DFT results

HSE06 on r²SCAN+rVV10 geometries gives wurtzite CaO with 1 Zn on Ca sites in a 16-formula-unit supercell (under stress-free conditions) (remark: not checked against measurements; the wurtzite cell's phonons weren't tested) an energy relative to the rock-salt phase of 134.8 meV per formula unit.